Calculated properties

[r²SCAN] rhombohedral Al₄C₃ [R3̄m], uniaxially strained by -4.5% along [11̄00], zero transverse strain: energy relative to the unstrained cell = 27.50 meV/atom, uniaxial stress, positive in tension = -17.66 GPa